Computed values

[r2SCAN] keatite (silica), point defect Al(Si) (site 1 of 2), site fraction 1/12: lattice constant a = 7.540 Å, unit cell dimension c = 8.701 Å, average distance from the impurity site to the 4 nearest atoms = 1.732 Å, ΔV/V (per-atom volumes) = -1.157 %
[HSE06] MgIn9Ga2 in #123: DOS within ~0.4 eV of E_F = 0.394 states/eV per atom
[PBEsol] Zr2CN in #156, neutral point defect Va(Zr) (site 3 of 6), 36-atom simulation cell, with respect to the elemental phases: ΔE_f = 6.5 eV
[r2SCAN] AuCuSn3 in P-1, neutral Au-on-Cu antisite, 30-atom cell: DOS within ~0.4 eV of E_F = 0.402 states/eV per atom
[WC] SnSi2As4 in #111, point defect In(Sn), site fraction 1/4: calculated energy gap between occupied and unoccupied states = 0.000 eV
[r2SCAN] rubidium calcium chloride(11-20) surface in #161, 15.1 Å thick film: surface energy per unit area = 0.3 J/m^2
[r2SCAN+D3(BJ)-ATM] Sr2PdIn2Sn4(101) surface in #139, 11.4 Å thick film: surface energy per unit area = 0.6 J/m^2
[PBEsol] Ti4RuPd in P4/mmm, (110) surface, 6.5 Å film: work function = 4.2 eV
[HSE12s] YRh4Ga2Al(10-10) surface in #166, 5.0 Å thick film: DOS within ~0.2 eV of E_F = 0.409 states/eV per atom
[vdW-DF3-opt2] Sc2HfPd3Ge3(010) surface in #38, 17.4 Å thick film: DOS within ~0.2 eV of E_F = 0.613 states/eV per atom
[r2SCAN] Ba3As in R-3m, (11-20) surface, 6.9 Å film: mean nearest-neighbor separation = 3.436 Å, separation of the film's two opposite outermost atomic planes = 4.507 Å, minimum distance between any two atoms = 3.053 Å
[rVV10] Nb2WS5Se in Cm, sheet, 2 layers: cleaving energy = 0.5 J/m^2